First-principles data

Q: What does r2SCAN+rVV10 give for the band of the O-H stretch of weakly hydrogen-bonded OH bonded to Si (the lower in wavenumber of 2 such; one mode per cell) at the reacting site before the step O-SiMe3* + MoO2Cl2 → O-MoO2Cl* + SiMe3Cl (earlier: SiMe3(NMe2) binds at O-H and loses NMe2 as HNMe2) on hydroxylated (101) face of α-cristobalite SiO2 with 4.9 OH nm⁻² present as single silanols (1.6 nm² cell) (remark: such values missed their lab check in r2SCAN+rVV10)?
A: The harmonic wavenumber is 3696 cm-1 and the harmonic wavenumber with D in place of H is 2692 cm-1.